Simulation summary

r²SCAN+rVV10 predicts that a top Sc atom (originally bonded to 5 O) carrying 1 CH3COO (the surface has 1 H on its O atoms) on bare bixbyite-type Sc₂O₃(111) (1.67 nm² slab cell) (remark: a state may be metastable) has a Bader charge of the Sc atom of 2.12 e, a total Bader charge of the ligands of -0.80 e, an outward displacement of the Sc atom of 0.14 Å, a length of the Sc atom's shortest bond to the surface of 2.02 Å and a number of the Sc atom's remaining bonds to the surface of 5. r2SCAN predicts that a Sc substitutional on Al in monoclinic Al₇BN₈ (Cm) (ordered compound, not a random alloy, Wyckoff site 4b, 4 × N at d_avg = 1.90 Å) (remark: may be far off, from a poor partition) has a Bader charge of the Sc atom (defect charge +2) of 1.86 e, a Bader charge of the Sc atom (defect charge 0) of 1.88 e, a Bader charge of the Sc atom (defect charge -1) of 1.70 e and a Bader charge of the Sc atom (defect charge -2) of 1.72 e. r²SCAN+rVV10 predicts that a top Sc atom (originally bonded to 5 F) carrying 2 NMe3 on ScF₃(100) at its fivefold site (1.62 nm² slab cell) (remark: a state may be metastable; includes a rearrangement of the surface) has a Bader charge of the Sc atom of 2.16 e, a total Bader charge of the ligands of 0.27 e, an outward displacement of the Sc atom of 2.04 Å, a length of the Sc atom's shortest bond to the surface of 2.03 Å and a number of the Sc atom's remaining bonds to the surface of 3.